crystal, system, functional, remark, impurity segregation energy with respect to the substitutional position in bulk Cu (negative = attractive) [eV]
Nb at the Σ5 (210)[001] symmetric tilt grain boundary in fcc Cu, "substituting on the most compressed Cu site, one solute atom per 0.86 nm²", DFT-r2SCAN, this method missed its lab check, -0.06